DFT results

DD-PBE0 on HSE06 geometries run on wurtzite GaN, Mn–S complex (MnGa–SN), charge 0, spin 5/2, about Cs symmetry, nucleus: Mn with 3 N at 2.02 to 2.03 Å and 1 S at 2.33 Å, part of the defect and with the most spin (remark: not checked against measurements) finished: manganese-55 quadrupolar coupling constant = 70.0 MHz